VMo$_{2}$HfO$_{8}$ (No. 21) by PET-OMat-S (machine-learned potential) (remark: not the ground state) -> bulk elastic modulus 172 GPa
SnAgCs$_{2}$Br$_{5}$Cl (No. 107) by DFT-r2SCAN -> bulk elastic modulus 27 GPa